Q: What does r²SCAN give for a fluorine atom occupying a sulfur lattice site in Pb3SSeTe (C2/m) (1 in 6)?
A: The lattice constant a is 14.60 Å, the lattice constant b is 4.428 Å, the lattice constant c is 12.47 Å, the mean distance from the doped site to its 6 nearest neighbours is 3.095 Å and the change in volume per atom is -0.237 %.

Q: What does optB88-vdW give for CaPd12Sn3 (P4/mmm) (remark: doubtful: it includes the strain energy of another functional's geometry)?
A: The energy of formation is -0.47 eV per atom.

Task: estimate the LDA result for AgLaSe3Sr(100) (P21/m) (22.9 Å film).
Answer: ionization potential 5.32 eV

Task: estimate the r²SCAN+SOC result for Ti2Te (I4/mmm).
Answer: density of states within about 0.4 eV of the Fermi level 0.807 states/eV per atom

Task: estimate the mBJ result for Sb substituting for Cr in WMo2Cr (F-43m) (1 in 8) (remark: doubtful).
Answer: net spin moment of the cell 0.000 μB and largest spin moment on one atom 0.001 μB

Q: What does r²SCAN give for a neutral vacancy on the scandium sublattice (site 2 of 2) in Al2N3Sc (P3m1) (48-atom cell, from the pure elements)?
A: The defect formation energy is 9.45 eV.

Q: What does HSE06 give for a neutral vacancy on the niobium sublattice (site 2 of 3) in GeNb5 (Cmmm) (24-atom cell)?
A: The density of states within about 0.4 eV of the Fermi level is 0.705 states/eV per atom.

Q: What does PET-OMAD-S (machine-learned potential) give for BeCdSSe(11-20) (P3m1) (9.5 Å film)?
A: The surface energy is 0.05 J/m².

Task: estimate the GGA-PBEsol result for Al substituting for Cd in CsCdBiBr6 (P312) (1 in 6) (remark: doubtful: the moment doesn't fit the electron count, so bands are partly filled on this k-mesh).
Answer: net spin moment of the cell 0.500 μB and largest spin moment on one atom 0.067 μB

Task: estimate the GGA-PBEsol result for AlMg5Pd (P4/mmm).
Answer: density of states within about 0.4 eV of the Fermi level 0.354 states/eV per atom

Q: What does GGA-PBEsol give for BrClH2Yb2 (P4mm)?
A: The bulk modulus is 36 GPa.

Q: What does MACE-MPA-0 (machine-learned potential) give for Sc substituting for Zr in ZrZn3 (Pm-3m) (1 in 8)?
A: The substitution energy is 0.09 eV.

Q: What does GGA-PBEsol give for orthorhombic Pt3Si(001) (8.3 Å film)?
A: The density of states within about 0.2 eV of the Fermi level is 0.653 states/eV per atom.

Q: What does r²SCAN give for Cd7S2Se4Te2Zn (Imm2)?
A: The hole mass (harmonic mean over directions) is 0.234 m_e and the energy of mixing from Cd4SSe2Te and Zn4SSe2Te in the Amm2 structure is 22.82 meV/atom.

Q: What does rVV10 give for a neutral Se vacancy (site 1 of 6) in SnGeSSe3 (P3m1) (36-atom cell, from the pure elements) (remark: doubtful: it relaxed to a cell whose proportions differ from the given one's by over 8%)?
A: The defect formation energy is 0.92 eV.

Q: What does HSE06 give for a tin atom occupying a germanium lattice site (8-fold site) in CaGe3Zn4 (P4/mmm) (1 in 12)?
A: The density of states within about 0.4 eV of the Fermi level is 0.147 states/eV per atom.

Q: What does vdW-DF2 give for HfN5V2Zr2 (R-3m) (remark: not the ground state; doubtful)?
A: The density of states within about 0.4 eV of the Fermi level is 0.622 states/eV per atom.

Task: estimate the GGA-PBEsol result for Bi2CaZn2(10-11) (P-3m1) (10.4 Å film).
Answer: surface energy 0.30 J/m²

Task: estimate the HSE03 result for GaLa2NiSi2(100) (Imm2) (6.2 Å film).
Answer: density of states within about 0.2 eV of the Fermi level 0.679 states/eV per atom

Task: estimate the r²SCAN result for Ir substituting for Al in A15 Nb3Al (Pm-3n) (1 in 8).
Answer: lattice constant a 5.177 Å, mean distance from the doped site to its 12 nearest neighbours 2.886 Å and change in volume per atom -0.402 %

Q: What does HSE03 give for a cobalt atom occupying a ruthenium lattice site (next to 7 Ru and 6 Si) in Ru5Si3 (Pbam) (1 in 20)?
A: The density of states within about 0.4 eV of the Fermi level is 0.462 states/eV per atom.

Task: estimate the r²SCAN result for La2PdPtSi2 (Pc).
Answer: volume 22.3 Å³ per atom

Q: What does HSE06 give for a germanium atom occupying a titanium lattice site in LiNbO3-type magnesium titanate (R3c) (1 in 8) (remark: doubtful: it includes the strain energy of another functional's geometry)?
A: The substitution energy is 4.74 eV.

Q: What does LDA give for Ag8Au(110) (I4/mmm) (18.2 Å film)?
A: The work function is 4.71 eV.

Task: estimate the SevenNet-l3i5 (machine-learned potential) result for H6IrK2Na (Fm-3m).
Answer: energy of formation -0.35 eV per atom

Q: What does r²SCAN+D3(BJ)-ATM give for neutral interstitial cesium in AlCsF6Hg (P312) (27-atom cell, from the pure elements)?
A: The defect formation energy is -2.31 eV.

Q: What does r²SCAN give for the (11-20) surface of Sr2P (R-3m) (8.9 Å film)?
A: The mean distance to the nearest neighbour is 2.893 Å, the distance between the film's outermost nuclei is 6.466 Å and the shortest distance between two atoms is 2.836 Å.

Task: estimate the PBEsol+SOC result for the (110) surface of Ru2CoNi2Al5 (P4/mmm) (4.2 Å film) (remark: doubtful: it includes the strain energy of another functional's geometry).
Answer: surface energy 2.32 J/m²

Task: estimate the BEEF-vdW result for a neutral chromium-on-copper antisite defect in CrCuPt6 (Fm-3m) (32-atom cell).
Answer: density of states within about 0.4 eV of the Fermi level 1.190 states/eV per atom, spin polarisation near the Fermi level 29.51 % and largest spin moment on one atom 2.835 μB

Task: estimate the vdW-DF2 result for the (010) surface of In2Ga3As3Sb2 (Cm) (6.4 Å film).
Answer: electron affinity 4.76 eV

Q: What does LDA give for a neutral scandium-on-phosphorus antisite defect in P2Rh5Sc2 (P4/mmm) (36-atom cell, from the pure elements) (remark: doubtful: it includes the strain energy of another functional's geometry)?
A: The defect formation energy is 2.35 eV.

Q: What does r²SCAN+SOC give for AsBiSr3(100) (Pmmn) (4.8 Å film)?
A: The electron affinity is 2.61 eV.